Task: estimate the rVV10 result for rhombohedral tungsten disulfide (-2.4% axial strain in the [1-100] direction).
Answer: calculated band-gap energy 1.0 eV
Experiment gives unstrained WS2 (3R, R3m) an optical gap of 2.07 eV.